Simulation summary

a-SiO2 with OH coverage of 4.1 nm⁻², C atom (in a molecule with no bond to the surface; bonded to 3 H and N; one of 4 alike) of intact adsorbed Zr(NEtMe)4, 0.69 nm⁻² coverage
functional: PBEsol ΔSCF on r²SCAN+rVV10 geometries
remark: its lab check passed, but had no case like this; one small patch, and a learned potential made the glass; the surface is metastable, as it has a lower form; at best metastable, as a reacted form is lower
C 1s core-level binding energy (CLBE, from the surface's pre-adsorption vacuum level, aligned to one measured peak): 290.97 eV

Mo(110) (clean surface), C atom (bonded to 3 H and Pt, and to Mo of the surface) of intact adsorbed Pt(MeCp)Me3, 0.89 nm⁻² coverage
functional: r²SCAN ΔSCF on r²SCAN+rVV10 geometries
remark: its lab check passed, but had no case like this; partly dissociated, with a bond stretched by over 18%
binding energy of the C 1s photoemission line (zero at the Fermi level, calibrated using one measured line): 283.71 eV

gaseous benzaldehyde, C atom (bonded to H and 2 C; C-C 1.39 Å), molecule in isolation
functional: RPBE ΔSCF on r²SCAN+rVV10 geometries
C 1s binding energy (referenced to the vacuum level, calibrated to one measured line): 290.64 eV
C 1s binding energy shift relative to C bonded to 4 H in gas-phase CH4: -0.20 eV

bare Ru(0001), C atom (bonded to H, 2 C and Hf, and to Ru of the surface) of intact adsorbed HfCp2Cl2, coverage 0.99 per nm²
functional: r²SCAN ΔSCF on r²SCAN+rVV10 geometries
remark: its lab check passed, but had no case like this; at best metastable, as a reacted form is lower
binding energy of the C 1s photoemission line (zero at the Fermi level, calibrated using one measured line): 284.61 eV